DFT results

We ran RPBE + harmonic transition-state theory on rescaled r2SCAN geometries and vibrations on interstitial S (S_i) diffusion in WSi2 (I4/mmm) (in the fastest direction, within the (001) plane, under 1 bar of S2, as if the solution stayed dilute and no compound formed) (remark: not checked against measurements) and found that its log10 of the permeability in atoms/(m s) (100 °C) is -81.5, its log10 of the permeability in atoms/(m s) (400 °C) is -37.5 and its log10 of the permeability in atoms/(m s) (800 °C) is -17.1.
When an O atom (bonded to 3 Ga at 1.81 to 2.01 Å) in amorphous In-Ga-O with In:Ga = 1:5 (defect-free, quenched sample 8) is calculated with HSE06 on r2SCAN geometries (remark: such values missed their lab check; a learned potential made the glass), the quadrupole coupling C_Q of ¹⁷O is 5.32 MHz.
We ran HSE06-D3(BJ)//r2SCAN+rVV10 on the etch step (*N)2SiF2 + HCl(g) → (*N)SiClF2 + *NH (HCl breaking the Si-N back bond; once the site has reacted with 1 HF; the site also has a dative bond to *NH2) on (0001)-oriented β-Si3N4 capped with F and NH at respective areal densities of 6.0 and 6.0 per nm² (1.50 nm² cell) (remark: one edge is a state of the slab's back; other bonds change too) and found that its computed gap of the thin slab with its surface states (with the products adsorbed) is 5.02 eV.
We ran r2SCAN meta-GGA on Cl migration along the Σ9 (114)[1-10] symmetric tilt GB of bcc Mo (remark: this method missed its lab check) and found that its segregation energy from its most stable site in bulk Mo (negative if bound) is -2.59 eV.
When CH3CNCH2(a) → CH3CNCH(a) + H(a) on CoSi2(110)-Co/Si is calculated with optB88-vdW//rev-vdW-DF2 (remark: not checked against measurements), the reaction energy (each species adsorbed separately) is 0.43 eV.
We ran RPBE//r2SCAN+rVV10 on the reaction H* + H* → H2(g) (recombinative desorption) at two bonded surface atoms (Ga-H and P-H) on otherwise clean GaP(110) surface (1.25 nm² cell) (remark: not checked against measurements; a state may be no true minimum) and found that its reaction energy (to the adsorbed products, before desorption) is 0.24 eV and its desorption energy of the gaseous product is -0.06 eV.
When the reaction Me-amd* → CH3NC(CH2)NCH3* + H* on Al/Cu-terminated θ-CuAl2(101) (Me-amd: N,N'-dimethylacetamidinate) is calculated with optB88-vdW//rev-vdW-DF2 (remark: not checked against measurements), the reaction energy (each species adsorbed separately) is 0.52 eV.
When the reaction Ru(PhEt)(chd)* + O* → Ru(cyclo[CH2CHCHCHCHCH])(PhEt)* + OH* on Ru(10-11) (PhEt: ethylbenzene, chd: 1,3-cyclohexadiene) is calculated with rev-vdW-DF2 (remark: a lower path, on which other bonds change too, may exist), the C-H distance in the transition state (breaking bond) is 1.50 Å, the H-O distance in the transition state (forming bond) is 1.20 Å, the magnitude of the transition state's imaginary frequency (rigid slab) is 1615 cm-1, the net Bader charge on the adsorbate in the transition state is -0.76 e and the zero-point correction to the forward barrier is -0.20 eV.